r2SCAN with HSE06 band edges predicts that Cr substituting for Ce (Cr_Ce) in ceria (CeO₂) (Fm-3m) (remark: a charge may not be stable; less sure for a partly filled d or f shell; r2SCAN misplaces the host's 4f levels; the host's gap may be too narrow; this method missed its lab check) has a (2+/0) CTL above the VBM of 1.97 eV and a (2+/0) CTL below the CBM of 1.66 eV. DD-PBE0 on r2SCAN geometries gives an added magnesium atom in amorphous SiOₓ at x = 1.75 (mean of per-cell minimum-energy sites) (remark: not checked against measurements; the glass is a bond-switching model) a (2+/0) CTL above the VBM of 4.13 eV. DD-r2SCAN gives an Y–H defect pair (Y_Hf–Hᵢ) in monoclinic HfO₂ (P2₁/c) (spin-polarized, total moment 1 μB at charge state +1 and 0 μB at charge state 0) (remark: the host itself traps this carrier about as well) a (+/0) CTL above the VBM of 0.77 eV and a (+/0) CTL below the CBM of 5.81 eV. DD-r2SCAN predicts that Mn on Ga's site next to Si on Ga's site in wurtzite GaN (P63mc) (in its lowest form at each charge) (remark: the pair may not be bound; its two charges lie on unlike sites or axes; not checked against measurements) has a (2+/+) CTL above the VBM of 0.64 eV, a pressure dependence of the (+2/+1) level above EV, d(ET − EV)/dP of 6 meV/GPa and a rate of change with pressure of EC − ET for the (+2/+1) level of 32 meV/GPa. r2SCAN with HSE06 band edges predicts that Ni substituting for Si (Ni_Si) in hafnon (HfSiO₄) (remark: less sure for a partly filled d or f shell; the host's gap may be too narrow; this method missed its lab check) has a (+/0) CTL above the VBM of 1.05 eV, a (+/0) CTL below the CBM of 6.19 eV, a (0/−) CTL above the VBM of 1.83 eV, a (0/−) CTL below the CBM of 5.41 eV, a (−/2−) CTL above the VBM of 3.84 eV and a (−/2−) CTL below the CBM of 3.40 eV. HSEsol gives a Hf–vacancy defect pair (Hf_Y–V_O) in cubic Y₂O₃ (lowest-energy structure taken separately for each charge) (remark: not checked against measurements) a (0/−) CTL above the VBM of 5.39 eV, a pressure dependence of the (0/-1) level above EV, d(ET − EV)/dP of 27 meV/GPa and a rate of change with pressure of EC − ET for the (0/-1) level of 0 meV/GPa. DFT-r2SCAN gives Sn substituting for Zn (Sn_Zn) in zinc-blende ZnS (lowest-energy structure taken separately for each charge) (remark: not checked against measurements) a (2+/+) CTL above the VBM of 1.05 eV, a pressure dependence of the (+2/+1) level above EV, d(ET − EV)/dP of -1 meV/GPa and a rate of change with pressure of EC − ET for the (+2/+1) level of 59 meV/GPa. HISS predicts that Tc substituting for Si (Tc_Si) in alpha-quartz SiO₂ (P3₂21) (spin-polarized, total moment 3 μB at charge state 0 and 4 μB at charge state -1) (remark: this method missed its lab check) has a (0/−) CTL above the VBM of 5.44 eV and a (0/−) CTL below the CBM of 3.54 eV.